Simulation summary

[transition-state theory on rev-vdW-DF2//r2SCAN+rVV10] α-cristobalite SiO₂(101) with a single-silanol density of 4.9 nm⁻², reaction O-H* + SiH3(NsBu2) → O-SiH2(NsBu2)* + H2 (first ligand exchange; NsBu2 = di-sec-butylamido), 1.63 nm² supercell (remark: r2SCAN+rVV10 missed its lab check on barriers): lg(k/s⁻¹) for passage over the barrier from the adsorbed state at 100 °C = -6.0, lg(k/s⁻¹) for passage over the barrier from the adsorbed state at 200 °C = -2.2, lg(k/s⁻¹) for passage over the barrier from the adsorbed state at 300 °C = 0.3, lg(k/s⁻¹) for passage over the barrier from the adsorbed state at 400 °C = 2.0
[transition-state theory on r2SCAN+rVV10] otherwise H-covered Si(110), reaction SiHCl3(g) → SiCl3* + H* (dissociative adsorption) at two top atoms that face each other across a trough (bare Si and bare Si), 1.25 nm² cell (remark: this method missed its lab check on barriers): common logarithm of the rate constant in s⁻¹ for the adsorbed reactant to cross the barrier at 800 °C = 11.7
[transition-state theory on RPBE//r2SCAN+rVV10] amorphous Si3N4 with 4.3 NH2 and 4.3 NH per nm², etch step (*N)SiF3 + HF(g) + HF(g) → *NH + HF(g) + SiF4(g) (HF breaking the last Si-N back bond, with a second HF as the proton's relay; once the site has reacted with 2 HF), bonded neighbors of one Si in the initial state: F (1.58 Å), F (1.58 Å), F (1.58 Å), N (1.67 Å), lateral cell area 1.16 nm² (remark: r2SCAN+rVV10 missed its lab check on barriers; a higher saddle may lie on the way; its edge-sharing tetrahedra may be unusually reactive; one patch of a glass that a learned potential made; one site of one small amorphous model; the surface is metastable, as it has a lower form): lg(k/s⁻¹) at 25 °C, reactant already adsorbed = -14.1, lg(k/s⁻¹) at 250 °C, reactant already adsorbed = -3.0, lg(k/s⁻¹) at 600 °C, reactant already adsorbed = 2.9
[transition-state theory on HSE06-D3(BJ)//r2SCAN+rVV10 with a ωB97M-V cluster correction] hydrogen-passivated Ge(100)-2×1 surface with one hydrogen atom on each dimer atom, etch step (*Ge)2(*GeH)Ge(OH) + H2O(g) + H2O(g) → (*Ge)2Ge(OH)2 + *GeH2 + H2O(g) (H2O breaking the Ge-Ge dimer bond, with a second H2O as the proton's relay), 1.28 nm² surface cell (remark: r2SCAN+rVV10 missed its lab check on barriers): log10 of the rate constant in s⁻¹ for passage from the adsorbed state through the TS at 25 °C = -8.1, log10 of the rate constant in s⁻¹ for passage from the adsorbed state through the TS at 250 °C = 0.3, log10 of the rate constant in s⁻¹ for passage from the adsorbed state through the TS at 600 °C = 4.7